DFT results

Task: estimate the vdW-DF-C09 result for a neutral S-on-Mo antisite (next to 6 S) in Mo2S3Se in P3m1 (24-atom cell) (remark: doubtful).
Answer: total spin magnetic moment of the cell 0.403 μ_B and maximum spin magnetic moment on a single atom 0.075 μ_B

Q: What does GGA-PBEsol give for a (10-10) slab of MnPdGe in #189 (slab thickness = 10.2 Å)?
A: The electronic DOS in a window of about ±0.2 eV centered on the Fermi energy is 0.470 states/eV per atom, the spin polarization near EF is -35.03 % and the maximum spin magnetic moment on a single atom is 3.567 μ_B.

Task: estimate the GGA-PBEsol result for the (100) surface of CaAgCoAs2 in I-4m2 (4.1 Å film).
Answer: average distance from each atom to its closest neighbor 2.427 angstrom, separation of the film's two opposite outermost atomic planes 3.906 angstrom and closest atom–atom distance 2.268 angstrom

Task: estimate the GGA-PBEsol result for a (0 1 0) slab of Ge2STe in #8 (slab thickness = 16.1 Å).
Answer: calculated band gap 0.8 eV

Task: estimate the PBE+D3(BJ) result for a two-dimensional structure of ZrVSe2Te2 in #6 (number of layers: 1).
Answer: electronic DOS in a window of about ±0.2 eV centered on the Fermi energy 0.530 states/eV per atom, spin polarization near EF 64.02 % and maximum spin magnetic moment on a single atom 1.400 μ_B

Q: What does LDA give for a (1 1 0) slab of bct Sn in #139 (slab thickness = 15.1 Å) (remark: doubtful)?
A: The surface energy σ is 0.5 J/m^2.
Experiment gives Sn (I41/amd) a mean surface energy of 0.685 J/m² (in Sn vapour, wire stretching).

Q: What does SCAN give for WTiO4 in #47?
A: The calculated band gap is 0.0 eV.

Task: estimate the r2SCAN+D3(BJ) result for a (11-20) slab of layered hexagonal AlN (slab thickness = 6.6 Å).
Answer: CBM depth below vacuum 2.4 eV
In experiments on AlN (P63mc), the electron affinity is 1.9 eV.